formula, symmetry, case, method, result
LaOs2Ga2C, P4/mmm, -, PET-OMAD-S (machine-learned potential), "single-crystal elastic constant C44 63.99 GPa; polycrystalline Poisson's ratio ν (Hill average) 0.273; speed of sound (longitudinal, polycrystalline) 4.887 km/s; transverse wave speed cT in a polycrystalline solid 2.732 km/s; Debye characteristic temperature from elastic data 360.7 K"
NaAlTiSe4, I-4, -, r2SCAN meta-GGA, optical absorption threshold at 10 per micron 2.293 eV; optical reflectance for 589 nm light 26.18 %; refractive index at 589 nm 3.085; optical constant k at λ = 589 nm 0.171; refractive index at 193 nm 2.044; optical constant k at λ = 193 nm 1.181
tetragonal Os₄Au₅, "I4/mmm, no. 139", -, DFT (PBEsol), lowest Γ-point phonon frequency excluding acoustic modes (imaginary reported as negative) 47.45 cm-1
In2B3N4As, Imm2, "+4.5% biaxial strain in the (001) plane, other dimensions held", DFT-LDA, theoretical energy gap 0.00 eV
tetragonal Nb₅Ru, "P4/mmm, no. 123", -1% isotropic strain within the (001) plane, r2SCAN meta-GGA, density of electronic states g(E) within roughly 0.2 eV on either side of the Fermi level 0.718 states/eV per atom; strain energy 4.212 meV/atom; mean in-plane normal stress in the tension-positive convention -3.582 GPa
tetragonal Ag₂NiGeSe₄, "I4̄, no. 82", NM calculation, r2SCAN meta-GGA, density of electronic states g(E) within roughly 0.4 eV on either side of the Fermi level 0.637 states/eV per atom
cubic Pd₇Hg, "Fm3̄m, no. 225", -, OFR2, V/N 15.2 A^3/atom
tetragonal HgMoIr₂, "P4/mmm, no. 123", -, DFT (PBEsol), "single-crystal elastic constant C13 174.6 GPa; single-crystal elastic constant C33 329.8 GPa; single-crystal elastic constant C44 85.76 GPa; polycrystalline Poisson's ratio ν (Hill average) 0.318; speed of sound (longitudinal, polycrystalline) 4.556 km/s; transverse wave speed cT in a polycrystalline solid 2.354 km/s"